Crystal & Symmetry & Case & Theory & Remark & Result \\
\hline
ordered In0.25Ga0.75As0.25Sb0.75 & No. 160 & (11-20) surface plane, 6.5 Å thick film & DFT (r2SCAN) & - & mean distance to the nearest neighbour 2.599 Å; distance between the film's outermost nuclei 5.268 Å; shortest distance between two atoms 2.426 Å \\
AgInTe2 & No. 33 & (010) surface plane, 4.5 Å thick film & hybrid DFT (HSE06) & - & mean distance to the nearest neighbour 2.705 Å; distance between the film's outermost nuclei 3.249 Å; shortest distance between two atoms 2.679 Å \\
CaHgSn & No. 186 & (10-10) surface plane, 8.3 Å thick film & DFT (r2SCAN) & - & mean distance to the nearest neighbour 2.968 Å; distance between the film's outermost nuclei 7.203 Å; shortest distance between two atoms 2.815 Å \\
MgZn3Te4 & - & (11-20) film, about 11 Å thick, with S for the outermost Te & DFT (PBEsol) & - & mean distance to the nearest neighbour 2.551 Å; height between the outermost atoms 8.899 Å; distance from a replaced site to the nearest atom of the rest of the film 2.253 Å \\
M'-GdTaO4 & - & (010) surface plane, 16.4 Å thick film & DFT (PBEsol) & - & mean distance to the nearest neighbour 1.968 Å; distance between the film's outermost nuclei 15.52 Å; shortest distance between two atoms 1.838 Å \\
LuIrAl & P-62m & (10-10) surface, 12.0 Å film & DFT (r2SCAN) & - & mean distance to the nearest neighbour 2.645 Å; distance between the film's outermost nuclei 10.72 Å; shortest distance between two atoms 2.517 Å \\
Rh2AgGa2 & No. 127 & (100) surface plane, 3.5 Å thick film & DFT (r2SCAN) & - & mean distance to the nearest neighbour 2.502 Å; distance between the film's outermost nuclei 2.779 Å; shortest distance between two atoms 2.461 Å \\
PtPdTeSe3 & No. 7 & (010) surface plane, 6.0 Å thick film & DFT (PBEsol) & - & mean distance to the nearest neighbour 2.466 Å; distance between the film's outermost nuclei 5.563 Å; shortest distance between two atoms 2.423 Å \\
Ag2HgGeTe4 & No. 121 & (100) surface plane, 9.5 Å thick film & DFT (r2SCAN) & - & mean distance to the nearest neighbour 2.639 Å; distance between the film's outermost nuclei 9.749 Å; shortest distance between two atoms 2.544 Å \\
NbV4Mn5 & No. 123 & (101) surface plane, 11.3 Å thick film & DFT (r2SCAN) & - & mean distance to the nearest neighbour 2.382 Å; distance between the film's outermost nuclei 10.45 Å; shortest distance between two atoms 2.212 Å \\
InSb3S6 & No. 11 & freestanding sheet, 1-layer slab & rVV10 & - & mean distance to the nearest neighbour 2.534 Å; height between the outermost atoms 10.02 Å; lattice constant a 3.841 Å; lattice constant b 12.43 Å \\
CaPb2Br6 & No. 12 & freestanding sheet, 2L & r2SCAN+rVV10 & - & mean distance to the nearest neighbour 2.930 Å; height between the outermost atoms 9.835 Å; mean spacing of the layers 5.906 Å \\
Pd3S2 & R32 & (10-11) surface, 17.5 Å film & DFT (r2SCAN) & - & mean distance to the nearest neighbour 2.408 Å; distance between the film's outermost nuclei 15.36 Å; shortest distance between two atoms 2.360 Å \\
CaLaPd4Ga2 & No. 187 & (11-20) surface plane, 6.5 Å thick film & DFT (r2SCAN) & - & mean distance to the nearest neighbour 2.647 Å; distance between the film's outermost nuclei 4.732 Å; shortest distance between two atoms 2.515 Å \\
In5GaSb6 & No. 5 & (100) surface plane, 13.7 Å thick film & DFT (r2SCAN) & - & mean distance to the nearest neighbour 2.767 Å; distance between the film's outermost nuclei 12.15 Å; shortest distance between two atoms 2.670 Å \\
Pt8Te & No. 139 & (001) surface plane, 5.9 Å thick film & DFT (r2SCAN) & - & mean distance to the nearest neighbour 2.754 Å; distance between the film's outermost nuclei 4.122 Å; shortest distance between two atoms 2.721 Å \\
NbMo6 & R-3 & (10-10) surface, 6.8 Å film & DFT (r2SCAN) & - & mean distance to the nearest neighbour 2.620 Å; distance between the film's outermost nuclei 5.818 Å; shortest distance between two atoms 2.533 Å \\
RbKCdO2 & No. 107 & (110) surface plane, 5.6 Å thick film & hybrid DFT (HSE06) & - & mean distance to the nearest neighbour 2.268 Å; distance between the film's outermost nuclei 3.075 Å; shortest distance between two atoms 1.974 Å \\
NiBiSe & No. 198 & (001) surface plane, 9.2 Å thick film & DFT (r2SCAN) & - & mean distance to the nearest neighbour 2.467 Å; distance between the film's outermost nuclei 7.812 Å; shortest distance between two atoms 2.382 Å \\
Ca4IrCu & No. 15 & (001) surface plane, 5.3 Å thick film & DFT (r2SCAN) & - & mean distance to the nearest neighbour 2.780 Å; distance between the film's outermost nuclei 4.351 Å; shortest distance between two atoms 2.488 Å \\
NbCoCuIn & F-43m & (110) surface, 6.5 Å film & DFT (r2SCAN) & - & mean distance to the nearest neighbour 2.549 Å; distance between the film's outermost nuclei 4.828 Å; shortest distance between two atoms 2.460 Å \\
ordered Zr0.75Ti0.25Rh & No. 123 & (110) surface plane, 4.4 Å thick film & DFT (r2SCAN) & - & mean distance to the nearest neighbour 2.632 Å; distance between the film's outermost nuclei 2.354 Å; shortest distance between two atoms 2.497 Å \\
ThPt2B2C & No. 139 & (100) surface plane, 7.6 Å thick film & DFT (r2SCAN) & - & mean distance to the nearest neighbour 1.904 Å; distance between the film's outermost nuclei 6.020 Å; shortest distance between two atoms 1.491 Å \\
TiFePt2 & - & slab model of the (100) surface, thickness ≈ 8 Å, indexed as {110} in the underlying tetragonal cell, Ni substituted for the outermost Fe & DFT (PBEsol) & doubtful & mean distance to the nearest neighbour 2.591 Å; height between the outermost atoms 5.612 Å; distance from a replaced site to the nearest atom of the rest of the film 2.613 Å \\
MgZr2Ti & P4/mmm & (110) surface, 8.5 Å film & DFT (r2SCAN) & - & mean distance to the nearest neighbour 2.914 Å; distance between the film's outermost nuclei 6.695 Å; shortest distance between two atoms 2.811 Å \\
Fe11Si & No. 65 & (010) surface plane, 17.7 Å thick film & DFT (PBEsol) & - & mean distance to the nearest neighbour 2.391 Å; distance between the film's outermost nuclei 15.76 Å; shortest distance between two atoms 2.337 Å \\
CrMoCN & No. 156 & (11-20) surface plane, 7.0 Å thick film & DFT (PBEsol) & - & mean distance to the nearest neighbour 1.952 Å; distance between the film's outermost nuclei 5.486 Å; shortest distance between two atoms 1.858 Å \\
ScAu8Ag2 & No. 12 & (100) surface plane, 14.3 Å thick film & DFT (r2SCAN) & - & mean distance to the nearest neighbour 2.834 Å; distance between the film's outermost nuclei 13.31 Å; shortest distance between two atoms 2.768 Å \\
Sc4RhGa3 & - & (110) film, about 9 Å thick, with In for the outermost Ga & DFT (PBEsol) & - & mean distance to the nearest neighbour 2.787 Å; height between the outermost atoms 7.895 Å; distance from a replaced site to the nearest atom of the rest of the film 2.905 Å \\
Ca2RhZn3 & - & slab model of the (10-10) surface, thickness ≈ 9 Å, indices referred to the ordered cell, Y substituted for the outermost Ca & DFT (PBEsol) & - & mean distance to the nearest neighbour 2.731 Å; height between the outermost atoms 7.560 Å; distance from a replaced site to the nearest atom of the rest of the film 3.009 Å \\
V2Cr2GaSe8 & Imm2 & (110) surface, 15.1 Å film & DFT (r2SCAN) & - & mean distance to the nearest neighbour 2.415 Å; distance between the film's outermost nuclei 13.35 Å; shortest distance between two atoms 2.305 Å \\
In3Al2P3As2 & Imm2 & (100) surface, 8.2 Å film & hybrid DFT (HSE06) & - & mean distance to the nearest neighbour 2.452 Å; distance between the film's outermost nuclei 7.306 Å; shortest distance between two atoms 2.327 Å \\